DFT results

| formula | space group | method | result |
|---|---|---|---|
| Hf10Ga3Sb3 | P-62m | r²SCAN | gallium electric field gradient (V_zz) 6.07 ×10²¹ V/m²; electric field gradient asymmetry η at the gallium nucleus 0.69; magnitude of e²qQ/h at the Ga site 25.1 MHz; highest Ga NQR frequency 13.5 MHz; antimony electric field gradient (V_zz) -9.77 ×10²¹ V/m²; electric field gradient asymmetry η at the antimony nucleus 0.95 |
| AgMnSe2 | P-3m1 | r²SCAN | silver electric field gradient (V_zz) -0.94 ×10²¹ V/m²; electric field gradient asymmetry η at the silver nucleus 0.08; manganese electric field gradient (V_zz) 0.55 ×10²¹ V/m²; electric field gradient asymmetry η at the manganese nucleus 0.12; magnitude of e²qQ/h at the Mn site 4.40 MHz; highest Mn NQR frequency 1.32 MHz |
| TiNi2In5 | I4/mmm | r²SCAN | titanium electric field gradient (V_zz) -0.69 ×10²¹ V/m²; electric field gradient asymmetry η at the titanium nucleus 0.00; magnitude of e²qQ/h at the Ti site 4.11 MHz; highest Ti NQR frequency 0.880 MHz; nickel electric field gradient (V_zz) 0.31 ×10²¹ V/m²; electric field gradient asymmetry η at the nickel nucleus 0.00 |
| TlH4Cl | C2/m | r2SCAN+rVV10 | thallium electric field gradient (V_zz) 23.2 ×10²¹ V/m²; electric field gradient asymmetry η at the thallium nucleus 0.03; chlorine electric field gradient (V_zz) -3.85 ×10²¹ V/m²; electric field gradient asymmetry η at the chlorine nucleus 0.05; magnitude of e²qQ/h at the Cl site 7.61 MHz; highest Cl NQR frequency 3.81 MHz |
| Pd3SbO8 | R-3m | r²SCAN | antimony electric field gradient (V_zz) -10.8 ×10²¹ V/m²; electric field gradient asymmetry η at the antimony nucleus 0.00; magnitude of e²qQ/h at the Sb site 142 MHz; highest Sb NQR frequency 42.6 MHz |
| Ca2Cu7In12 | P-3 | r²SCAN | calcium electric field gradient (V_zz) -1.25 ×10²¹ V/m²; electric field gradient asymmetry η at the calcium nucleus 0.00; magnitude of e²qQ/h at the Ca site 1.23 MHz; highest Ca NQR frequency 0.264 MHz |
| Sc2Ni2Sn3 | Cmcm | r²SCAN | nickel electric field gradient (V_zz) -1.58 ×10²¹ V/m²; electric field gradient asymmetry η at the nickel nucleus 0.73; magnitude of e²qQ/h at the Ni site 6.20 MHz; highest Ni NQR frequency 3.37 MHz |
| YCo2Sb2 | I4/mmm | r²SCAN | yttrium electric field gradient (V_zz) -1.67 ×10²¹ V/m²; electric field gradient asymmetry η at the yttrium nucleus 0.00; cobalt electric field gradient (V_zz) -3.26 ×10²¹ V/m²; electric field gradient asymmetry η at the cobalt nucleus 0.00; magnitude of e²qQ/h at the Co site 33.2 MHz; highest Co NQR frequency 7.10 MHz |
| SmMn7O12 | Im-3 | r2SCAN+U | samarium electric field gradient (V_zz) 0.00 ×10²¹ V/m²; oxygen electric field gradient (V_zz) -6.48 ×10²¹ V/m²; electric field gradient asymmetry η at the oxygen nucleus 0.47; magnitude of e²qQ/h at the O site 4.01 MHz; highest O NQR frequency 1.16 MHz |
| Ta4CoAs | P4/mcc | r²SCAN | tantalum electric field gradient (V_zz) 16.5 ×10²¹ V/m²; electric field gradient asymmetry η at the tantalum nucleus 0.65; magnitude of e²qQ/h at the Ta site 1267 MHz; highest Ta NQR frequency 260 MHz; cobalt electric field gradient (V_zz) 5.74 ×10²¹ V/m²; electric field gradient asymmetry η at the cobalt nucleus 0.00 |
| Mg2FeIr5B2 | P4/mbm | r²SCAN | magnesium electric field gradient (V_zz) -0.43 ×10²¹ V/m²; electric field gradient asymmetry η at the magnesium nucleus 0.51; magnitude of e²qQ/h at the Mg site 2.07 MHz; highest Mg NQR frequency 0.594 MHz; iron electric field gradient (V_zz) 0.55 ×10²¹ V/m²; electric field gradient asymmetry η at the iron nucleus 0.62 |
| Ag2PdRuF8 | P-1 | r²SCAN | silver electric field gradient (V_zz) 3.02 ×10²¹ V/m²; electric field gradient asymmetry η at the silver nucleus 0.38; ruthenium electric field gradient (V_zz) 17.0 ×10²¹ V/m²; electric field gradient asymmetry η at the ruthenium nucleus 0.69; magnitude of e²qQ/h at the Ru site 189 MHz; highest Ru NQR frequency 52.6 MHz |